DFT results

Within hybrid DFT (HSE06), In$_2$Zn$_5$Te$_4$Se$_4$ (space group C2) is found to have a crystallographic density D$_x$ of 5.415 g cm⁻³, an avg. NN distance r$_{NN}$ of 2.536 Å, a lattice constant a of 11.96 Å, a lattice parameter b of 11.83 Å, a cell length c of 8.376 Å and a β (conventional cell) of 134.3 degrees.
Within DFT (r2SCAN), Sc3PdPt2Sn3 (space group P-62m) is found to have a crystallographic density D$_x$ of 9.348 g cm⁻³, an avg. NN distance r$_{NN}$ of 2.793 Å, a lattice constant a of 7.443 Å, a cell length c of 3.657 Å, an average distance from Pt to its 9 nearest neighbors of 2.864 Å and an average distance from Pd to its 9 nearest neighbors of 2.798 Å.